First-principles data

Within r2SCAN+rVV10, Ho2Sb3Te in P4mm, No. 99 is found to have an ω_p (maximum over directions) of 4.89 eV and a plasma frequency anisotropy (ω_p,max − ω_p,min) of 2.63 eV. CaHgSn in P6_3mc, No. 186 was studied in r2SCAN, where its E_form equals -0.60 eV atom⁻¹. Within r2SCAN+rVV10, Tl2SnBr2F4 in C2/m, No. 12 is found to have an E_form of -1.92 eV atom⁻¹. GeSb2Se4 in R-3m, No. 166 was studied in r2SCAN+rVV10, where its theoretical density equals 5.77 g/cc, its formation energy with respect to competing phases equals 33 meV/atom and its cohesive energy equals 3.17 eV atom⁻¹. Within the Bethe-Salpeter equation (on r2SCAN's bands), Sb2S3 in Fdd2, No. 43 (gap: G0W0) is found to have a lowest singlet exciton binding energy from the Bethe–Salpeter equation of 0.307 eV, an offset of the lowest optically bright exciton above S_1 of 119 meV, an offset above S_1 of the lowest singlet exciton that is not optically dark of 0.000 meV, a total oscillator strength per unit volume of the lowest-energy bright exciton of 0.18 per nm³ and an oscillator strength of the first bright exciton along its strongest polarization direction of 0.5 per nm³. Within PBEsol, D022 TiAl3 in I4/mmm is found to have a thermal pressure coefficient at 300 K (PBEsol) of 3.58 MPa/K. La2ReO5 in I4/m, No. 87 was studied in HSE06, where its calculated E_g equals 2.13 eV. Within r2SCAN, Sr2Pd3P3 in Immm, No. 71 is found to have an rms Fermi velocity of 5.24 10⁵ m/s and an ω_p,mid/ω_p,min of 1.8.